Simulation summary

Task: estimate the HSE06 + transition-state theory with a kT/h prefactor result for a vacancy on an O site near the interface of SiO2 with polar-face 4H-SiC (structure model 3) (0.6 Å into the amorphous SiO2 from interface 2, the C face, (000-1), of 4H-SiC against SiO2, total charge +1, reaction: among the atoms of Si-H-C, a step that breaks C-H and Si-H and forms C-Si and O-H) (remark: one path at one site in one model; a more direct path may be much lower; the reactants have a lower arrangement; not checked against measurements).
Answer: log10 of the forward rate constant (s⁻¹) from the ZPE-corrected barrier at 125 °C 6.2 and log10 of the forward rate constant (s⁻¹) from the ZPE-corrected barrier at 400 °C 9.2